DFT results

Ga₃PtRu₂, (010) slab, ~13 Å thick ({110} of the parent cubic lattice), outermost Ru replaced by Fe / r2SCAN / net spin moment 0.39 μB/atom
IrRuY₄ (C2/c, #15), Ta on the Y site (TaY) (12-fold site), 1 in every 16 substituted / HSE06 / energy of substitution 1.16 eV
BiCdRbBr₅Cl (P1, #1) / PBEsol (remark: doubtful) / CBM effective mass 0.85 m0
ZnRuLaSrBa₂O₈ (Amm2, #38) / SevenNet-0 (machine-learned potential) / formation energy -2.28 eV atom⁻¹
SnGa₃La₄ (Pmm2, #25), Cd on the Ga site (CdGa) (site 1 of 3), 1 in every 12 substituted / HSE06 / energy of substitution 1.02 eV
Pd3In (Pm-3m) / r2SCAN / near-Fermi-level density of states (DOS, window half-width ≈ 0.4 eV) 0.716 states/eV per atom
D03 Fe3Ga (Fm-3m) / PBEsol / spin polarisation in the vicinity of the Fermi level -24.22 % / largest atomic spin magnetic moment 2.410 Bohr magnetons; vs observed: ordered moment 2.18 μB (for Fe, 298 K, site D)
VY₂O₅ (C2/c, #15), N on the O site (N_{O}) (site 2 of 5), 1 in every 20 substituted / r²SCAN+D3(BJ) / cell spin magnetic moment 3 Bohr magnetons / largest atomic spin magnetic moment 0.752 Bohr magnetons
TaSn₂VSe₈ (P2/m, #10), Sb on the Se site (Sb_{Se}) (next to 1 Sn and 2 Ta), 1 in every 16 substituted / PBEsol+DMFT / maximum long-time d-shell magnetic moment in the paramagnetic phase 1.953 Bohr magnetons / largest unscreened (instantaneous) d-shell local moment 2.418 Bohr magnetons
Bi₂SnMg(110) surface (I4̄2d, #122), 9.5 Å thick film / r2SCAN / CBM depth below vacuum 4.20 eV
Co2Ni3 (R-3m), (0001) surface, 10.0 Å film / r2SCAN / near-Fermi-level density of states (DOS, window half-width ≈ 0.2 eV) 0.943 states/eV per atom / spin polarisation in the vicinity of the Fermi level -69.49 % / largest atomic spin magnetic moment 1.948 Bohr magnetons
SrCa3Ge2 (Pmc21), (110) surface, 12.8 Å film / r2SCAN / CBM depth below vacuum 2.01 eV
NaKTeBr₆ (P312, #149), neutral Br vacancy (VBr), cell size N_atoms = 27 / DD-RSH-CAM / calculated highest occupied to lowest unoccupied eigenvalue gap 3.062 eV / cell spin magnetic moment 1 Bohr magnetons / largest atomic spin magnetic moment 0.519 Bohr magnetons
TaW7 (P4/mmm), Pb substituting for Ta, 1 in 4 / HSE06 / near-Fermi-level density of states (DOS, window half-width ≈ 0.4 eV) 0.297 states/eV per atom
Pd₆MnCr (P4/mmm, #123), Zn on the Mn site (ZnMn), 1 in every 4 substituted / PBEsol / near-Fermi-level density of states (DOS, window half-width ≈ 0.4 eV) 1.132 states/eV per atom / spin polarisation in the vicinity of the Fermi level 35.62 % / cell spin magnetic moment 22.05 Bohr magnetons / largest atomic spin magnetic moment 3.900 Bohr magnetons
MoFeLiO₄Cl (P2₁/m, #11), Ag on the Fe site (AgFe), 1 in every 4 substituted / EV93 / cell spin magnetic moment 13 Bohr magnetons / largest atomic spin magnetic moment 3.783 Bohr magnetons
Ba₄N₂HBr(112̄0) surface (R3̄m, #166), 8.0 Å thick film / r²SCAN+D3(BJ)-ATM / ionization energy 2.24 eV
copper(I) dicyanamide (Cmcm, #63), Sn on the Cu site (SnCu), 1 in every 6 substituted / DD-r²SCANH (remark: doubtful) / calculated largest eigenvalue gap in the neighborhood of the Fermi level 1.482 eV / cell spin magnetic moment 0.500 Bohr magnetons / largest atomic spin magnetic moment 0.070 Bohr magnetons
V12SnGe3 (Pmmm), As substituting for Ge (site 2 of 2), 1 in 6 / PBEsol / energy of substitution -0.50 eV
Ga7Al3 (C2/m), (110) surface, 15.3 Å film / HSE06 / near-Fermi-level density of states (DOS, window half-width ≈ 0.2 eV) 0.355 states/eV per atom
MgZrPd2 (P4/mmm), (110) surface, 9.1 Å film / mBEEF / electron work function 3.95 eV
RuVNb₄ (P4/mmm, #123) / PET-OMat-S (machine-learned potential) / formation energy -0.10 eV atom⁻¹
lutetium dodecaboride(001) surface (Fm3̄m, #225), 11.1 Å thick film / r2SCAN / near-Fermi-level density of states (DOS, window half-width ≈ 0.2 eV) 0.160 states/eV per atom
Ni₃CoYb₂Si₄ (C222, #21) / TM (remark: 4f levels left out) / calculated bandgap energy 0.00 eV
Mn3AlB4 (Pmmm), neutral B vacancy (3-fold site), 32-atom cell / PBEsol / average outward relaxation of the first-neighbor shell around the defect -0.091 angstrom / largest displacement magnitude among host-lattice atoms 0.094 angstrom
kullerudite (nickel diselenide), (100) slab, 12.1 Å thick film / MS-PBEl / near-Fermi-level density of states (DOS, window half-width ≈ 0.2 eV) 0.713 states/eV per atom
potassium metaplumbate (Cmc2₁, #36), Bi on the Pb site (BiPb), 1 in every 6 substituted / HSE06 / lattice parameter a 10.71 angstrom / lattice parameter b 7.010 angstrom / unit cell dimension c 6.027 angstrom / ⟨d⟩ from the doped site to its 5 NNs 2.186 angstrom / volume change per atom 0.854 %
Mo₂WTi₂Ta (P4/mmm, #123) / PBEsol / near-Fermi-level density of states (DOS, window half-width ≈ 0.4 eV) 1.275 states/eV per atom / G_VRH 46.71 GPa / Young's modulus (Voigt–Reuss–Hill average) 130.4 GPa / elastic stiffness coefficient c11 299.4 GPa / elastic stiffness coefficient c12 157.1 GPa / elastic stiffness coefficient c13 172.2 GPa
SnCr₂MnO₆ (R3, #146), Fe on the Mn site (FeMn), 1 in every 4 substituted / r2SCAN / lattice parameter a 5.162 angstrom / unit cell dimension c 13.82 angstrom / ⟨d⟩ from the doped site to its 6 NNs 2.136 angstrom / volume change per atom -0.273 %
ferroelectric lithium metaniobate (R3c, #161), Pd on the Nb site (PdNb), 1 in every 8 substituted / r²SCAN-L / cell spin magnetic moment 1 Bohr magnetons / largest atomic spin magnetic moment 0.220 Bohr magnetons
TiTa₅C₅Si (Cm, #8), O on the C site (OC) (site 4 of 5), x_O = 6.67% / r2SCAN / near-Fermi-level density of states (DOS, window half-width ≈ 0.4 eV) 0.350 states/eV per atom
CuCoO₃(112̄0) surface (R3̄, #148), 7.2 Å thick film / PBEsol / electron work function 6.07 eV